Calculated properties

r2SCAN on HSE06 geometries gives the scandium–aluminum complex (ScSi–AlSi) in 4H-SiC (4H polytype, charge -1, spin 1/2, on the hexagonal site of Si and the quasi-cubic site of Si, about Cs symmetry, nucleus: C with 3 Si at 1.85 Å and 1 Al at 1.95 Å, 3.08 Å from the atom with the most spin, mean of 2 alike) an atomic spin population (Voronoi partitioning) of 0.026 electrons.